Simulation summary

clean Cu(111) vs. amorphous SiO<sub>2</sub> with 4.1 OH/nm², initial uptake of HfI4 after the inhibitor 3-hexyne (100 Pa; a full layer wherever it stays), precursor at 10 Pa by transition-state theory on rev-vdW-DF2//r2SCAN+rVV10 (no better than guessing on published processes) (remark: this method missed its lab check on sticking probabilities; first steps on ideal surfaces, not a film's selectivity; one patch of a glass that a learned potential made; the reference surface relaxed to a lower form; the slab has a lower form; this approach missed its lab check on selectivity; uptake on Cu(111) is rough) => log10 of the uptake rate ratio of Cu(111) to SiO<sub>2</sub> at 150 °C 0.0, log10 of the uptake rate ratio of Cu(111) to SiO<sub>2</sub> at 350 °C -0.8